r2SCAN+rVV10 run on cadmium sulfide in P6_3mc, (11-20) slab, CdS termination above CdS, from the bulk band edges finished: electron affinity χ = 4.77 eV [lab value: CdS (wurtzite, P63mc): electron affinity = 4.73 eV]
r2SCAN+rVV10 run on Ba2TeF2 in I4/mmm, (101) slab, Ba termination above F, from the bulk band edges finished: electron affinity χ = -0.04 eV
r²SCAN run on CuBe2GaS4 in I-42m, (101) slab, a half layer of Cu termination above S, from the bulk band edges finished: electron affinity χ = 3.12 eV
r²SCAN run on Al2Ge2O7 in P2_1/c, (010) slab, 2 O termination above Al, from the bulk band edges finished: electron affinity χ = 3.99 eV
HSE run on ZrSeS2 in P2_1/m, (101) slab, S termination above ZrS, Se and S, from the bulk band edges finished: electron affinity χ = 4.25 eV
HSE run on FeAl2F9 in P-3m1, (01-11) slab, a half layer of F termination above FeAl2F6, from the bulk band edges finished: electron affinity χ = 6.73 eV
HSE run on Nd3Au3Bi4 in I-43d, (110) slab, 2 Bi termination above NdAu, from the bulk band edges (remark: 4f levels left out) finished: electron affinity χ = 4.12 eV
HSE run on La3SbSe6 in Cmc2_1, (111) slab, Sb termination above 2 Se, from the bulk band edges finished: electron affinity χ = 3.65 eV
HSE run on BaLaAuTe3 in Cmcm, (001) slab, a half layer of BaAuTe termination above Te, from the bulk band edges finished: electron affinity χ = 3.52 eV
r²SCAN run on CsCN5 in P2_1/c, (10-2) slab, a half layer of N termination above N, from the bulk band edges finished: electron affinity χ = 3.05 eV
HSE run on Ba2TiS4 in Pnma, (001) slab, Ba termination above 2 S, from the bulk band edges finished: electron affinity χ = 2.19 eV
r²SCAN run on praseodymium scandium borate in C2/c, (10-2) slab, a half layer of B4O12 termination above PrSc3, from the bulk band edges (remark: 4f levels left out) finished: electron affinity χ = 2.73 eV
HSE run on Mg3ZnSe4 in P-43m, (100) surface, ending in half a plane of Mg over 2 Se, from the bulk band edges finished: electron affinity χ = 3.11 eV
r²SCAN run on CaIn2P2 in P6_3/mmc, (0001) slab, In termination above P, from the bulk band edges finished: electron affinity χ = 3.52 eV
r2SCAN+U run on Co2Mn3O8 in Pmn2_1, (110) slab, O termination above Mn (out of MnO), O (out of MnO2), MnO (out of MnO2), O (out of MnO), O and MnO, from the bulk band edges finished: electron affinity χ = 5.10 eV
HSE run on SrGeTeO6 in P312, (0001) slab, a half layer of Sr termination above 3 O, from the bulk band edges finished: electron affinity χ = 0.46 eV